hybrid DFT (HSE06) gives MgAuIn (F-43m) a calculated E_g of 0.0 eV. evGW0@r²SCAN gives CdSiP2 (I-42d) (at 1 GPa) a calculated E_g of 1.9 eV. As measured, CdSiP2 (chalcopyrite, I-42d) at ambient pressure has a band gap of 2.2 eV (0 K). HSE12s predicts that cubic ZrN has a calculated E_g of 0.0 eV. Experimentally, it has a band gap of 0 eV (NaCl type, a metal, no gap). DFT (r2SCAN) predicts that Ba6SnS8 (Fm-3m) has a calculated E_g of 1.3 eV. hybrid DFT (HSE06) predicts that Ba2IrZnO6 (Fm-3m) (at 3 GPa) (remark: not the ground state) has a calculated E_g of 1.5 eV. r²SCAN+D3(BJ) predicts that GeBiF5 (C2/c) has a calculated E_g of 3.5 eV. hybrid DFT (HSE06) predicts that wurtzite SiC (+2.4% (11-20) biaxial strain, out-of-plane dimension fixed) has a calculated E_g of 3.2 eV. When unstrained SiC (2H, P63mc) is measured, the band gap is 3.2 eV. PBEsol+DMFT gives MnFe7 (Fm-3m) a calculated E_g of 0.0 eV.